Crystal  Space group  Method  Calculated VBM–CBM gap [eV]
Ag₄Hg₃Sn₂Se₉  #1  DD-r2SCANH with spin-orbit coupling  1.01
Y₂TeSe₂  #71  hybrid DFT (HSE06)  2.14
KEuAsSe₃  #14  hybrid DFT (HSE06)  1.70
Sr₁₆HfSn₁₅O₄₈  #87  hybrid DFT (HSE06)  3.77